Formula & System & Theory & Remark & Result \\
\hline
amorphous InGaZnO_x (In/Ga/Zn molar ratio 3/2/1) & O atom (bonded to 2 Ga and 1 Zn at 1.83 to 2.04 Å), defect-free, quenched sample 7 & DFT (r2SCAN) & such values missed their lab check; a learned potential made the glass & quadrupole coupling C_Q of ¹⁷O 5.47 MHz; field-gradient asymmetry η 0.73 \\
amorphous InGaZnO4 & O atom (bonded to 1 In, 1 Ga and 1 Zn; 3.21 Å from the defect) at an O vacancy with one H 3.4 Å away (charge -1; as H on metal; the missing O was bonded to 3 In and 1 Ga; the metals nearest to the vacant site are Ga at 1.5 Å, Zn at 1.9 Å, Ga at 2.2 Å, Zn at 3.2 Å and Ga at 3.3 Å) & LAK on r2SCAN geometries & such values missed their lab check; a learned potential made the glass; metals trap two of the electrons, and in HSE06 such forms are almost never as stable as charge +1; the sign means little, as η is near 1 & quadrupole coupling C_Q of ¹⁷O -5.01 MHz \\
amorphous In-Ga-Zn oxide (In:Ga:Zn = 2:3:1) & O atom (bonded to 1 In and 3 Ga; 3.96 Å from the defect) at interstitial H (charge +1; as a hydroxyl; nearest metals Ga at 2.3 Å, Ga at 2.6 Å, In at 2.6 Å, In at 3.0 Å and Ga at 3.0 Å) & HSE06 on r2SCAN geometries & such values missed their lab check; a learned potential made the glass & quadrupole coupling C_Q of ¹⁷O 2.36 MHz \\
amorphous indium gallium oxide with an atomic In:Ga ratio of 2:1 & O atom (bonded to 2 In and 2 Ga; to 1 In and 2 Ga without the defect; 2.71 Å from the defect) at interstitial H (charge -1; as H on metal; nearest metals In at 1.8 Å, In at 1.8 Å, Ga at 3.0 Å, Ga at 3.1 Å and In at 3.3 Å) & LAK on r2SCAN geometries & such values missed their lab check; a learned potential made the glass; usually not the lowest form at this charge & quadrupole coupling C_Q of ¹⁷O -4.56 MHz \\
amorphous indium gallium oxide with an atomic In:Ga ratio of 1:5 & O atom (bonded to 3 Ga; to 1 In and 2 Ga without the defect; 2.00 Å from the defect) at an O vacancy with one H 3.0 Å away (charge -1; as H on metal; the missing O was bonded to 3 Ga; the metals nearest to the vacant site are Ga at 1.4 Å, Ga at 1.7 Å, Ga at 2.2 Å, Ga at 3.5 Å and Ga at 3.5 Å) & LAK on r2SCAN geometries & such values missed their lab check; a learned potential made the glass; metals trap two of the electrons, and in HSE06 such forms are almost never as stable as charge +1; includes a lasting rearrangement of the glass; the sign means little, as η is near 1 & quadrupole coupling C_Q of ¹⁷O -4.00 MHz \\
amorphous InGaZnO_x (In/Ga/Zn molar ratio 1/4/1) & O atom (bonded to 1 In and 2 Zn; 3.63 Å from the defect) at an O vacancy holding two H (charge +2; as one H on metal and a hydroxyl; the missing O was bonded to 1 In, 1 Ga and 1 Zn; nearest metals Ga at 2.1 Å, Zn at 2.2 Å, In at 2.7 Å, Ga at 2.8 Å and Zn at 3.1 Å) & DFT (r2SCAN) & such values missed their lab check; a learned potential made the glass & quadrupole coupling C_Q of ¹⁷O 5.53 MHz; field-gradient asymmetry η 0.62 \\
amorphous InGaZnO_x (In/Ga/Zn molar ratio 3/1/1) & O atom (bonded to 2 In and 1 Ga; 2.66 Å from the defect) at interstitial H (charge -1; as H on metal; nearest metals In at 1.7 Å, Ga at 2.4 Å, Ga at 2.9 Å, In at 2.9 Å and In at 3.2 Å) & HSE06 on r2SCAN geometries & such values missed their lab check; a learned potential made the glass; usually not the lowest form at this charge & quadrupole coupling C_Q of ¹⁷O 5.80 MHz \\
amorphous In-Ga-Zn oxide (In:Ga:Zn = 1:3:6) & O atom (bonded to 1 Ga and 3 Zn; 1.82 Å from the defect) at an O vacancy with one H 3.7 Å away (charge -1; as H on metal; the missing O was bonded to 1 Ga and 3 Zn; the metals nearest to the vacant site are Ga at 1.3 Å, Ga at 1.7 Å, Zn at 2.3 Å, Zn at 3.3 Å and Zn at 3.4 Å) & DFT (r2SCAN) & such values missed their lab check; a learned potential made the glass; metals trap two of the electrons, and in HSE06 such forms are almost never as stable as charge +1; the sign means little, as η is near 1 & quadrupole coupling C_Q of ¹⁷O 2.62 MHz; field-gradient asymmetry η 0.93 \\
amorphous Ga2O3 & O atom (bonded to 3 Ga; 3.89 Å from the defect) at an O vacancy holding one H (charge +1; as H on metal; the missing O was bonded to 3 Ga; nearest metals Ga at 1.8 Å, Ga at 2.1 Å, Ga at 2.4 Å, Ga at 3.2 Å and Ga at 3.5 Å) & HSE06 on r2SCAN geometries & such values missed their lab check; a learned potential made the glass & quadrupole coupling C_Q of ¹⁷O 5.68 MHz \\
amorphous InGaZnO_x (In/Ga/Zn molar ratio 2/1/3) & O atom (bonded to 1 In, 1 Ga and 2 Zn; 2.90 Å from the defect) at interstitial H (charge -1; as H on metal; nearest metals Zn at 1.6 Å, Zn at 1.7 Å, Ga at 2.5 Å, Zn at 2.5 Å and Ga at 3.0 Å) & LAK on r2SCAN geometries & such values missed their lab check; a learned potential made the glass; usually not the lowest form at this charge & quadrupole coupling C_Q of ¹⁷O -2.66 MHz \\
amorphous gallium zinc oxide with an atomic Ga:Zn ratio of 1:1 & O atom (bonded to 1 Ga and 3 Zn; 3.82 Å from the defect) at an O vacancy holding one H (charge -1; as H on metal; the missing O was bonded to 2 Ga and 1 Zn; nearest metals Zn at 1.7 Å, Ga at 1.7 Å, Ga at 2.1 Å, Zn at 3.4 Å and Ga at 3.5 Å) & HSE06 on r2SCAN geometries & such values missed their lab check; a learned potential made the glass; metals trap two of the electrons & quadrupole coupling C_Q of ¹⁷O 3.68 MHz \\
amorphous gallium zinc oxide with an atomic Ga:Zn ratio of 5:1 & O atom (bonded to 3 Ga at 1.83 to 2.08 Å), defect-free, quenched sample 7 & DFT (r2SCAN) & such values missed their lab check; a learned potential made the glass & quadrupole coupling C_Q of ¹⁷O 5.69 MHz; field-gradient asymmetry η 0.56 \\